Calculated properties

the gas-phase reaction Hf(OMe)4 + NH3 → Hf(NH2)(OMe)3 + MeOH was studied in r2SCAN-D4//PBE0-D3(BJ) (remark: not checked against measurements; the saddle lies below the separated products; the barrier from the reactants' complex may be much higher), where its enthalpy of activation at 298 K (one step, relative to separated reactants) equals 27.7 kJ mol⁻¹. The reaction SiMe3(NHSiMe3) → hmds* + H* (by N-H scission, opening one of the surface's Si-O bonds; SiMe3(NHSiMe3) = hexamethyldisilazane) on amorphous SiO2 with 4.1 OH per nm² (1.45 nm² cell) was studied in ωB97M-V//r2SCAN+rVV10 (remark: r2SCAN+rVV10 missed its lab check on barriers; one patch of a glass that a learned potential made; the slab has a lower form), where its transition-state energy referenced to the reactants at infinite separation equals 0.11 eV.